When Li on W's site in 2H-WSe2 in P63/mmc is calculated with DFT-HSE06 (remark: a lower state may be missing), the acceptor ionization energy (0/1-) is 0.49 eV, the (0/1-) thermodynamic transition level below the conduction band edge is 1.02 eV, the (1-/2-) thermodynamic transition level above the valence band edge is 0.95 eV and the (1-/2-) thermodynamic transition level below the conduction band edge is 0.56 eV. When substitutional gold on the magnesium site in MgO (magnesium monoxide) is calculated with r2SCAN with HSE06 band edges (remark: spin-orbit coupling matters here, and is left out; less sure for a partly filled d or f shell; the host's gap may be too narrow; this method missed its lab check), the (2+/1+) thermodynamic transition level above the valence band edge is 1.42 eV, the (2+/1+) thermodynamic transition level below the conduction band edge is 5.12 eV, the (1+/0) thermodynamic transition level above the valence band edge is 2.61 eV, the donor ionization energy (1+/0) is 3.93 eV, the acceptor ionization energy (0/1-) is 3.58 eV and the (0/1-) thermodynamic transition level below the conduction band edge is 2.96 eV. When interstitial H in ceria (CeO2) in Fm-3m is calculated with DD-RSH-CAM (remark: r2SCAN misplaces the host's 4f levels; the carriers may be the host's own; a charge may not be stable; not checked against measurements), the acceptor ionization energy (0/1-) is 4.69 eV and the (0/1-) thermodynamic transition level below the conduction band edge is 0.45 eV. When an extra Ir atom in amorphous HfO2 (mean over cells' lowest sites) is calculated with PBEsol on r2SCAN geometries (remark: not checked against measurements; a learned potential made the glass), the (3+/1+) thermodynamic transition level above the valence band edge is 1.39 eV and the (1+/1-) thermodynamic transition level above the valence band edge is 2.53 eV. We ran DD-r2SCAN on C on Si's site next to interstitial Cu in alpha-quartz SiO2 in P3221 (in its lowest form at each charge) (remark: not checked against measurements) and found that its (1+/0) thermodynamic transition level above the valence band edge is 6.55 eV, its dε(+1/0)/dP, referenced to the VBM is 333 meV/GPa and its d[E$_{C}$ − ε(+1/0)]/dP is -204 meV/GPa. We ran PBEsol on r2SCAN geometries on amorphous BN (sp²-bonded) containing one interstitial Al atom (mean over cells' lowest sites) (remark: not checked against measurements; the glass is a bond-switching model; a charge between them is left out, as it didn't stay on the guest; inside a band) and found that its (3+/1+) thermodynamic transition level above the valence band edge is -0.81 eV. When Nb on W's site beside N on S's site in free-standing monolayer 2H-WS2 is calculated with r2SCAN+rVV10 (remark: such values missed their lab check), the acceptor ionization energy (0/1-) is 0.88 eV, the (0/1-) thermodynamic transition level below the conduction band edge is 1.09 eV, the charge-state transition energy E(0/-1) on the absolute vacuum scale is -5.07 eV, the (1-/2-) thermodynamic transition level above the valence band edge is 1.97 eV, the (1-/2-) thermodynamic transition level below the conduction band edge is 0.00 eV and the charge-state transition energy E(-1/-2) on the absolute vacuum scale is -3.98 eV. When the vacancy–boron complex (Vac$_\text{Si}$–B$_\text{Si}$) in Si (elemental silicon) (net spin 0 μB at charge +1 and 1 μB at charge 0) is calculated with DFT-HSE06, the (1+/0) thermodynamic transition level above the valence band edge is 0.24 eV and the donor ionization energy (1+/0) is 0.90 eV. When a-InGaZnO (In:Ga:Zn = 2:2:1) with one O atom replaced by N (at an O site originally bonded to In at 2.05 Å, In at 2.07 Å, In at 2.14 Å) is calculated with HSE06 (relaxed in HSE06) (remark: a learned potential made the glass; not checked against measurements, and a related check on crystals missed; one site in one model), the (1+/1-) thermodynamic transition level above the valence band edge is 1.79 eV. We ran rev-vdW-DF2 on substitutional I on the N site (I_N) in freestanding monolayer h-BN (remark: such values missed their lab check) and found that its (2+/1+) thermodynamic transition level above the valence band edge is -1.22 eV, its charge-state transition energy E(+2/+1) on the absolute vacuum scale is -7.20 eV, its (1+/0) thermodynamic transition level above the valence band edge is -0.41 eV, its charge-state transition energy E(+1/0) on the absolute vacuum scale is -6.38 eV, its acceptor ionization energy (0/1-) is 4.30 eV and its charge-state transition energy E(0/-1) on the absolute vacuum scale is -1.67 eV. We ran r2SCAN+rVV10 + spin-orbit coupling on Hf_Te in free-standing monolayer 2H-MoTe$_{2}$ (remark: such values missed their lab check) and found that its (1+/0) thermodynamic transition level above the valence band edge is -0.12 eV, its donor ionization energy (1+/0) is 1.16 eV and its charge-state transition energy E(+1/0) on the absolute vacuum scale is -5.07 eV. When interstitial B in FeSi-type RuSi in P213 is calculated with DFT-HSE06 (remark: an unsure finite-size correction; a lower state may be missing; spin-orbit coupling matters here, and is left out; a less sure level; this method missed its lab check), the (3+/2+) thermodynamic transition level above the valence band edge is 0.31 eV and the (3+/2+) thermodynamic transition level below the conduction band edge is 0.45 eV.